We ran r2SCAN+D3(BJ) on Na₂I₃BrF₂ (space group I4mm) and found that its hole mass (harmonic mean over directions) is 0.994 m_e. We ran SOGGA on SrHgF₄ (space group Cmcm) (remark: doubtful) and found that its hole mass (harmonic mean over directions) is 2.079 m_e. When B₆PAs₃Sb₂ (space group P3m1) is calculated with GAM, the hole mass (harmonic mean over directions) is 0.309 m_e, the shear modulus (Hill average) is 121.1 GPa, the Young's modulus (Hill average) is 273.7 GPa, the elastic constant C11 is 293.2 GPa and the elastic constant C12 is 42.65 GPa. We ran DFT-PBEsol on CuS2O7 (space group P-1) (remark: doubtful) and found that its hole mass (harmonic mean over directions) is 4.459 m_e. We ran DFT (r2SCAN) on Ca₄P₂HBr (space group R3̄m) and found that its hole mass (harmonic mean over directions) is 0.912 m_e, its shear modulus (Hill average) is 20.92 GPa, its Young's modulus (Hill average) is 51.91 GPa, its elastic constant C11 is 77.32 GPa and its elastic constant C12 is 28.90 GPa. We ran DFT (r2SCAN) on Pb₂SnZnS₄ (space group P4/mmm) and found that its hole mass (harmonic mean over directions) is 0.157 m_e and its median energy of the optical transitions is 3.050 eV. When HfSn4S8Se2 (space group C2/m) is calculated with rev-vdW-DF2, the hole mass (harmonic mean over directions) is 0.457 m_e. We ran DFT (r2SCAN) on Al₃B₄N₇ (space group R3m) (-1% [112̄0] uniaxial strain) and found that its hole mass (harmonic mean over directions) is 0.886 m_e, its energy relative to the unstrained cell is 1.099 meV/atom and its uniaxial stress, positive in tension is -4.199 GPa. We ran DFT (r2SCAN) on KSnAs (space group P63mc) and found that its hole mass (harmonic mean over directions) is 0.360 m_e. We ran DFT (r2SCAN) on MgCdZn₄Te₆ (space group Cm) and found that its hole mass (harmonic mean over directions) is 0.312 m_e. When Cs₂CdSbH (space group P2₁/m) is calculated with mBJ (remark: doubtful), the hole mass (harmonic mean over directions) is 0.461 m_e. We ran DFT (r2SCAN) on Cd₅Hg₃S₈ (space group P3m1) ((112̄0) biaxial strain, ε_∥ = +1.6%, ε_⊥ = 0) and found that its hole mass (harmonic mean over directions) is 0.307 m_e, its energy relative to the unstrained cell is 4.709 meV/atom and its mean in-plane stress, positive in tension is 1.978 GPa. When B4 MgSe is calculated with TASK, the hole mass (harmonic mean over directions) is 0.723 m_e. We ran DFT (r2SCAN) on Cd₂SiGeP₃Bi (space group P1) and found that its hole mass (harmonic mean over directions) is 0.148 m_e. We ran DFT-PBEsol on Be₂Cd₃S₄Te (space group R3m) and found that its hole mass (harmonic mean over directions) is 0.370 m_e. We ran DFT (LDA) on MgMoN₂ (space group P6₃/mmc) ((0001) biaxial strain, ε_∥ = +3%, ε_⊥ = 0) (remark: doubtful: the gap is so narrow that the bands may be inverted) and found that its hole mass (harmonic mean over directions) is 0.393 m_e. When Mo2VReTe8 (space group Imm2) (-1% biaxial strain in the (010) plane) is calculated with r2SCAN+rVV10 (remark: doubtful), the hole mass (harmonic mean over directions) is 2.453 m_e. We ran rev-vdW-DF2 on SeOI₂ (space group P2₁/m) (with the lattice vectors of SOI₂) and found that its hole mass (harmonic mean over directions) is 1.492 m_e, its shear modulus (Hill average) is 10.54 GPa, its Young's modulus (Hill average) is 26.01 GPa and its Poisson's ratio (Hill average) is 0.234. When C16H12N2O8PtS4 (space group P-1) is calculated with HISS+SOC (remark: doubtful), the hole mass (harmonic mean over directions) is 8.362 m_e. We ran AK13 on PSeF₃ (space group Pmn2₁) (at a pressure of 8 GPa) and found that its hole mass (harmonic mean over directions) is 1.461 m_e. We ran DFT-PBEsol on InAlPAs (space group Pmm2) (at a pressure of 3 GPa) and found that its hole mass (harmonic mean over directions) is 0.202 m_e. When C₆H₉BrN₂S₂ (space group C2/c) is calculated with r2SCAN+D3(BJ) (remark: doubtful), the hole mass (harmonic mean over directions) is 7.226 m_e. We ran AM05 on NbSeSH (space group R3m) and found that its hole mass (harmonic mean over directions) is 0.902 m_e. When HgZn₄S₂Se₃ (space group R3m) is calculated with vdW-DF-cx, the hole mass (harmonic mean over directions) is 0.268 m_e.